DFT results

Compound & Symmetry & Method & Result \\
\hline
tetragonal Ir$_5$Sc$_2$SiB$_2$ & P4/mbm, tetragonal & DFT (r2SCAN) & average Sc Bader charge 1.68 e; average Ir Bader charge -0.85 e; average Si Bader charge 0.86 e; average B Bader charge 0.01 e \\
orthorhombic In$_9$Ni$_4$Sm$_{11}$ & Cmmm, orthorhombic & DFT (r2SCAN) & average Sm Bader charge 1.27 e; average Ni Bader charge -1.21 e; average In Bader charge -1.01 e \\
triplite manganese(II) phosphate fluoride & - & r2SCAN+U & average Mn Bader charge 1.62 e; average P Bader charge 3.88 e; average O Bader charge -1.57 e; average F Bader charge -0.85 e \\
rhombohedral Ru$_4$Sc$_3$Th & R$\bar{3}$m, rhombohedral & DFT (r2SCAN) & average Th Bader charge 1.18 e; average Sc Bader charge 1.52 e; average Ru Bader charge -1.44 e \\